According to r²SCAN+rVV10, a Cl atom (bonded to Mo, and to 3 Mo of the surface; one of 2 alike) of intact adsorbed MoCl5 on clean (110) surface of molybdenum (coverage 0.89 per nm²) (remark: may be in another magnetic state; at best metastable, as a reacted form is lower) has a chlorine–molybdenum bond length of 2.58 Å, a shortest Cl–Mo_surf bond distance of 2.52 Å, a maximum bond length r_max(Cl–Mo_surf) of 2.81 Å and a z coordinate relative to the highest non-hydrogen atom of the slab without adsorbate of 2.1 Å.